DFT results

formula  space group  system  experiment  method  remark  result
Ga2SiO5  Pnnm  +1% biaxial strain in the (010) plane, other dimensions held  -  DFT-PBE  doubtful  harmonic mean of the directional hole effective masses 4.115 m_e
tetragonal Sr₂MgWO₆  -  -  -  DFT-r2SCAN  -  formation energy per atom -3.0 eV/atom
GeSb₂Te₄  I4̄m2  -  -  DFT-PBEsol  -  cell volume per atom 31 Å3/atom
CoCu₂Al  P2/m  -  -  DFT-PBE  -  N(E) within ~0.2 eV of E_F 0.566 states/eV per atom; Fermi velocity averaged over the Fermi surface 3.794 10⁵ m/s
ZnS  P6₃mc  -  ZnS (phase not stated): band gap 3.6 eV (300 K)  HSE06@PBE  -  calculated band gap 3.3 eV
Pb2BiNbO6  P4/mmm  -  -  MACE-MPA-0 (machine-learned potential)  without LO-TO splitting  ω_max(Γ) 690 cm-1
YSc₄In₂N₇  R3m  -1% biaxial strain in the (11-20) plane  -  DFT-PBEsol  -  calculated band gap 0.7 eV
Na2NiO2  I4/mmm  -  -  AM05  doubtful: it includes the strain energy of another functional's geometry  total energy with respect to the Cmc21 structure 90.76 meV/atom
Mo₃Fe₃Sn₂  Amm2  -1.2% uniaxial strain along [001]  -  DFT-PBEsol  -  N(E) within ~0.2 eV of E_F 0.631 states/eV per atom; degree of spin polarisation around E_F 2.31 %; highest spin moment of any atom 2.236 μ_B; strain energy 1.255 meV/atom; uniaxial stress (tension positive) -2.138 GPa
Sc₄InAlN₆  C2/m  -  -  DFT-r2SCAN  -  cell volume per atom 11 Å3/atom
HfZr₂VO₈  Amm2  -  -  MACE-MPA-0 (machine-learned potential)  -  cell volume per atom 11 Å3/atom
HMnO2  Pnma  started as Pnma  -  MACE-MPA-0 (machine-learned potential)  not the ground state  total energy with respect to the P21/c structure -1.54 meV/atom
Sn2S3Se  Cm  Cm order with 42% unlike pairs  -  r2SCAN+rVV10  -  cell volume per atom 24 Å3/atom
K₃Sr  Pm3̄m  -  -  SCAN  -  cell volume per atom 70 Å3/atom
ordered Cd₀.₅Hg₀.₅Te  P3m1  +2% biaxial strain in the (0001) plane  -  DFT-PBEsol  -  strain energy 5.860 meV/atom; half-trace of the in-plane stress tensor (compression negative) 1.409 GPa
NiAl2  P-3m1  +1.5% biaxial strain in the (0001) plane, other dimensions held  -  MEAM (force field)  -  lowest q = 0 optical phonon frequency ν_opt (minus sign if imaginary) 202.8 cm-1